Calculated properties

the gas-phase dissociation MoO2EtCl⁺ → Mo(O)EtCl⁺ + O was studied in ωB97M-V//ωB97X-D3(BJ) (remark: not checked against measurements), where its dissociation energy at 0 K equals 3.85 eV.
One H2O molecule in amorphous HfSiO$_4$ network was studied in rev-vdW-DF2 on r2SCAN+rVV10 geometries (remark: not checked against measurements; a learned potential made the glass; for the intact gas, which may also react with the glass; in some cells a lower path may be missing, or the barrier is only a lower bound for its path, or the gas only turns or shifts at the saddle, or one of the path's saddles is unconfirmed, so the barrier may be too low), where its gas permeation barrier, taken as the maximum insertion energy along the easiest path through the glass with respect to the free gas (median of 5 supercells) equals 0.58 eV and its overall diffusion barrier along the optimal minimum-energy path (MEP) through the glass, referenced to the lowest-energy site (5-cell median) equals 1.64 eV.
gaseous SiF(OEt) (name: ethoxofluorosilicon) was studied in PBE0-D3(BJ)//ωB97X-D3(BJ) (remark: not checked against measurements; the ion is at best metastable), where its adiabatic electron affinity equals 0.13 eV and its E(neutral) − E(anion) at the anion's equilibrium geometry equals 0.50 eV.
Within DD-RSH-CAM, the point defect Ti$_{i}$ in cubic boron arsenide in F$\bar{4}$3m (remark: a lower state may be missing; a charge may not be stable; this method missed its lab check) is found to have a maximum stable charge state of 2 e.